Computed values

Formula  System  Theory  Remark  E<sub>act</sub> vs. separately adsorbed reactants [eV]
reaction Ni(Me-amd)* + H* → Ni* + HMe-amd* on Al-terminated NiAl(100)  HMe-amd: N,N'-dimethylacetamidine, Me-amd: N,N'-dimethylacetamidinate  RPBE//rev-vdW-DF2  -  1.50
reaction Ir(cod)(Cp)* + O* → Ir(cod)* + cyclo[CH(O)CHCHCHCH]* on Ir(211) precovered with 7.7 O per nm²  1.82 nm² cell, cod: 1,5-cyclooctadiene  rev-vdW-DF2  this method missed its lab check on clean surfaces' barriers; the path may rise further; the barrier may be too low, as DFT didn't follow the whole path; only an estimate, as no saddle converged  1.42
reaction Ti(N(CH3)2)2Cl2* + SiCl3* → Ti(N(CH3)2)2Cl* + SiCl4* on Si-terminated C49-TiSi2(021) (axes a < c < b)  -  rev-vdW-DF2  this method missed its lab check; further bonds break past the saddle  1.23
the reaction TaI5* + H* → TaI4* + HI* on Si-terminated TaSi2(10-12) precovered with 13.8 H per nm²  1.53 nm² cell  r²SCAN+rVV10//rev-vdW-DF2  the same calculation in rev-vdW-DF2 missed its lab check on clean surfaces' barriers; the surface itself rearranges; the layer rearranges into a higher form than its reference, and a lower one may exist; only an estimate, as no saddle converged  1.95